r2SCAN shifted to the HSE06 gap gives BaTiF6 [R-3m] an index of refraction at 589 nm for light polarized perpendicular to the c-axis of 1.60 and a refractive index along the c axis at 589 nm of 1.62. r2SCAN shifted to the HSE06 gap gives monoclinic W₄Sr₇O₁₉ [C2/m, #12] a refractive index at 589 nm in a direction 6° from the a axis of 2.10, a n_b(589 nm) of 2.16 and a RI at 589 nm (close to the ab-plane normal) of 2.17. r2SCAN+U+rVV10 shifted to the HSE06 gap predicts that tetragonal NiTl₂Cl₅ [P4/mmm, #123] has an index of refraction at 589 nm for light polarized perpendicular to the c-axis of 2.28 and a refractive index along the c axis at 589 nm of 2.18. r2SCAN+rVV10 shifted to the HSE06 gap predicts that monoclinic AuPbNaS₂ [P2/c, #13] has a refractive index along c* at a wavelength of 589 nm of 2.78, a n_b(589 nm) of 2.89 and a refractive index at 589 nm for light polarized along a of 2.96. r2SCAN shifted to the HSE06 gap gives monoclinic NaPbO₅As [C2/c, #15] a n (λ = 589 nm, E nearly ⊥ bc) of 1.92, a n_b(589 nm) of 1.96 and a refractive index at 4° from [001] at a wavelength of 589 nm of 2.04. r2SCAN+rVV10 shifted to the HSE06 gap predicts that monoclinic C₆H₅AgN₂O₂S [P2₁/c, #14] has a RI at 589 nm (close to the ab-plane normal) of 1.75, a refractive index at 589 nm in a direction 7° from the a axis of 2.12 and a n_b(589 nm) of 2.15. r2SCAN+U shifted to the HSE06 gap gives tetragonal MnSr₂F₆ [P4₂/mnm, #136] an index of refraction at 589 nm for light polarized perpendicular to the c-axis of 1.43 and a refractive index along the c axis at 589 nm of 1.46. r2SCAN+rVV10 shifted to the HSE06 gap predicts that hexagonal TiCs₆S₄ [P6₃mc, #186] has an index of refraction at 589 nm for light polarized perpendicular to the c-axis of 1.71 and a refractive index along the c axis at 589 nm of 2.10.